DFT results

compound, space group, theory, DOS within ~0.4 eV of EF [states/eV per atom]
LaPt4Si, "Cmmm, #65", OFR2, 0.406